Simulation summary

At the mTASK level, triclinic Zr5HfS2Se10 (P1) shows a calculated energy gap of 1.4 eV.

According to PBEsol, monoclinic calcium aluminum niobium oxide Ca2AlNbO6 (P21/c) has a calculated energy gap of 3.6 eV.

According to r²SCAN+SOC, Te substituting for S (next to 1 Mo and 2 Nb) in a sheet of NbMoS2Se2 (1 in 12) (remark: doubtful) has a work function of 5.6 eV.

According to PET-OMAD-S (machine-learned potential), monoclinic Sc4BBrCl4 (C2/m) (remark: without LO-TO splitting) has a highest phonon wavenumber at q = 0 (without LO–TO splitting) of 561 cm⁻¹.

At the r²SCAN+D3(BJ) level, a tungsten-on-palladium substitution (site 2 of 2) in D024 Pd3Ti (substituted fraction x = 1/36) (remark: doubtful) shows a ΔE_sub of 2.5 eV.

According to r²SCAN, an iron-on-ruthenium substitution in tetragonal magnesium ruthenium arsenide MgRuAs (P4/nmm) (substituted fraction x = 1/8) has a ΔE_sub of 1.0 eV.

According to r²SCAN, a cadmium-on-indium substitution in tetragonal TiAgZnIn intermetallic (P4mm) (substituted fraction x = 1/8) has a ΔE_sub of 0.1 eV.

According to MACE-MPA-0 (machine-learned potential), monoclinic BiCaS2Cl (C2/m) has a B_0 of 24 GPa.

At the PET-OMat-S (machine-learned potential) level, monoclinic Ca3PdNi intermetallic (P21/m) shows an average volume per atom of 25 Å³ per atom.

At the PBEsol level, orthorhombic ordered AlAs0.5Sb0.5 (Pmc21) (remark: without LO-TO splitting) shows a highest phonon wavenumber at q = 0 (without LO–TO splitting) of 347 cm⁻¹.

According to r²SCAN, the (100) surface of Sc4ZrN4 (I4/m) (10.7 Å film) has an average nearest-neighbor distance of 2.135 Å, a film thickness (nucleus to nucleus) of 9.882 Å and a separation of the closest pair of atoms of 2.001 Å.

According to r²SCAN, a bismuth-on-tellurium substitution (site 3 of 7) in triclinic cadmium zinc telluride Cd3Zn4Te7 (P1) (substituted fraction x = 1/14) (remark: doubtful) has a ΔE_sub of 2.0 eV.